Calculated properties

Q: What does PBEsol on HSE06 geometries give for Ga_Mg-N_O in rock-salt MgO (charge -1, spin 1/2, about C4v symmetry, nucleus: Mg with 1 N at 2.08 Å and 5 O at 2.12 to 2.13 Å, 3.98 Å from the atom with the most spin) (remark: this charge is never the stable one; the isotropic part lacks core polarization)?
A: The isotropic part of the ²⁵Mg hyperfine tensor is -10.4 MHz and the b(²⁵Mg) = (A∥ − a)/2 is -0.27 MHz.